* ScCuSnSe₂Te (Cmcm), (110)-oriented surface, slab thickness = 11.3 Å: SCAN+rVV10 conduction band minimum below the vacuum level 4.4 eV
* Sc2In2GaN5 (Immm), Ti substituting for Sc, 1 in 6: HSE06 computed widest band gap in the vicinity of the Fermi level 1.039 eV, computed HOMO-LUMO energy gap ΔE_HL 0.627 eV, net μ_spin per cell 1 μ_B, highest spin magnetic moment among all atomic sites 0.696 μ_B